compound  case  method  remark  result
SiO2 on Ge(001)  model's 80 Ge atoms bonded to four Ge in the Ge in a stack  PBEsol on HSE06 geometries  atoms' shifts narrowly missed their lab check; one small model of the interface  mean initial-state Ge 2p binding-energy shift (relative to the mean line inside the Ge) -0.02 eV; lowest initial-state Ge 2p binding-energy shift (relative to the mean line inside the Ge) -0.27 eV; highest initial-state Ge 2p binding-energy shift (relative to the mean line inside the Ge) 0.07 eV
amorphous Ga-Zn oxide (Ga:Zn = 1:5)  O atom (bonded to 4 Zn; 3.10 Å from the defect) at an O vacancy holding one H (charge -1; as H on metal; the missing O was bonded to 2 Ga and 1 Zn; nearest metals Ga at 1.7 Å, Zn at 1.8 Å, Ga at 2.5 Å, Zn at 3.1 Å and Zn at 3.3 Å)  r2SCAN  such values missed their lab check; a learned potential made the glass; metals trap two of the electrons, and in HSE06 such forms are almost never as stable as charge +1  quadrupole coupling C_Q of ¹⁷O -3.05 MHz; field-gradient asymmetry η 0.10
gaseous Ca(OH)  name: hydroxocalcium  B2GP-PLYP-D3(BJ)//ωB97X-D3(BJ)  not checked against measurements  vertical ionization energy 5.57 eV; adiabatic ionization energy 5.53 eV; vertical electron affinity 0.72 eV; adiabatic electron affinity 0.77 eV; anion vertical detachment energy 0.77 eV
Si(110) surface with all other surface sites capped by H  reaction SiCl2(g) → SiCl2* (addition to dangling bonds; the Si atom bridges the two sites) at two bonded surface atoms (bare Si and bare Si), 1.25 nm² slab cell  r²SCAN+rVV10  this method missed its lab check on barriers; no saddle was found  activation barrier (from the start of the path) 0.00 eV